DFT results

* Ba3PdCu [P2_1/m, no. 11]: r2SCAN unscreened plasma energy of free electrons 2.02 eV, least unscreened plasma energy over polarisations 1.74 eV, lowest plasmon 7.88 eV, plasmonic quality −ε1/ε2 at 633 nm 0.33, sunlight absorbed by an opaque piece 46 %, daylight through a 10 nm film 42 %